Simulation summary

Ga3ScO6 (Cm) by PBE => calculated electronic band gap 2.82 eV
ScInN2 (Pm) by PET-MAD-S 1.6 (machine-learned potential) => shear modulus (VRH average) 118.6 GPa, Young's modulus (Voigt–Reuss–Hill average) 296.3 GPa, maximum zone-centre vibrational frequency of the computational cell 627.5 1/cm, relative energy E_rel (reference: P2/m ordering) -5.309 meV per atom
Ga5PAs4 (Cm), on the lattice of In5PAs4 by r2SCAN => average nearest-neighbor distance 2.609 Å, avg. NN distance at the Ga site (4 neighbors) 2.628 Å
MgCuO2 (P-6m2) by AM05 (remark: without LO-TO splitting) => ω_max(Γ) 526 1/cm
SnSi2C3 (I-4m2) by PBEsol => calculated electronic band gap 1.04 eV
Ba3Y2O6 (I4/mmm) by PBEsol => E_f -3.05 eV/atom
As2PCl (P3m1) by rev-vdW-DF2 => cell parameter a 3.717 Å, cell length c 21.21 Å, theoretical density 4.245 g/cm3, average nearest-neighbor distance 2.544 Å
trigonal iridium ditelluride, biaxial ε_∥ = +2%, (0001) plane by PBE+D3(BJ) (remark: without LO-TO splitting) => ω_max(Γ) 171 1/cm